Calculated properties

## lithium hexafluorobismuthate (R-3), Sn-for-Bi substitution, 1 in 4
PBE results
substitution energy: -0.11 eV

## Bi3SbTe6, neutral Te vacancy (site 5 of 6) in a sheet, 20-atom cell
PBEsol+D3(BJ) results
remark: doubtful
ionization potential: 4.82 eV

## tungsten
SCAN results
density of states within about 0.4 eV of the Fermi level: 0.435 states/eV per atom

## Cd2Al5 (I4/mmm), Ag-for-Cd substitution, 1 in 10
revPBE+D3(BJ) results
remark: doubtful: it includes the strain energy of another functional's geometry
substitution energy: -0.34 eV

## tungsten mononitride (P63mc), (10-10)-oriented surface, 9.9 Å film
MACE-MPA-0 (machine-learned potential) results
surface energy: 1.82 J/m²

## hcp zinc
PW91 results
density of states within about 0.4 eV of the Fermi level: 0.245 states/eV per atom

## Ga5AlN6 (P31m), (10-10)-oriented surface, 14.4 Å film
HSE06@PBE results
calculated smallest direct gap: 3.195 eV

## MgMn4O6 (P-1), neutral F interstitial, 33-atom cell, from the pure elements
LDA results
remark: doubtful: it includes the strain energy of another functional's geometry
defect formation energy: -2.93 eV